Simulation summary

hexagonal MoAl₅ (P6₃22), aluminum-site sodium (site 1 of 3), substituted fraction x = 1/40
functional: vdW-DF3-opt2
density of states within about 0.4 eV of the Fermi level: 0.245 states/eV per atom

cubic Ba₄CaTa₃O₁₂ (Im3̄m), oxygen-site carbon (next to 1 Ta), 8.33% C-doped
functional: LDA
density of states within about 0.4 eV of the Fermi level: 0.298 states/eV per atom

rhombohedral Na₃SmBr₆ (R3̄)
functional: PBEsol
density of states within about 0.4 eV of the Fermi level: 0.640 states/eV per atom
spin polarisation near the Fermi level: 98.49 %
largest spin moment on one atom: 5.205 μB

tetragonal LuCo₂Ge₂ (I4/mmm)
functional: HSEsol
density of states within about 0.4 eV of the Fermi level: 0.241 states/eV per atom